alpha-quartz SiO2 (P3221), C on O's site next to interstitial F, charge -1 by r2SCAN meta-GGA → average Bader charge of 2 Si atoms 2.1 Å from the defect center 3.10 e, Q_O (Bader, single atom at r = 2.7 Å from the defect centre) -1.62 e, average Bader charge of 4 O atoms 2.9 Å from the defect center -1.62 e, Q_Si (Bader, single atom at r = 3.0 Å from the defect centre) 3.23 e, Q_O (Bader, single atom at r = 3.1 Å from the defect centre) -1.61 e, Q_O (Bader, single atom at r = 3.2 Å from the defect centre) -1.61 e
hydrogen-passivated Si(100)-2×1 surface with a single H on every dimer atom, surface Si atom (bonded to H and 2 Si, and to N of the adsorbate; 0.1 Å above the adsorbate-free surface's top heavy atom) beside reacted Co(CO)3(NO) (inserted into a surface Si-Si bond), adsorption density 0.85 nm⁻² by r2SCAN on r2SCAN+rVV10 geometries (remark: other products may be lower) → Bader charge on Si in the ground state 1.36 e, final-state Bader charge of Si, including the core-hole charge 0.38 e